formula; case; method; shortest bond length N-N [Å]; longest bond length N-N [Å]; hydrogen-bond length from H to its acceptor (accepted from O) [Å]; height above the adsorbate-free surface's top heavy atom [Å]
hydroxylated α-Al2O3(0001) (15.3 bridging OH/nm²); "N atom (in a molecule with no bond to the surface; bonded to 2 N; accepting an H bond from O) of intact adsorbed benzotriazole, adsorbed at an areal density of 0.73/nm²"; r2SCAN+rVV10; 1.29; 1.35; 2.07; 2.5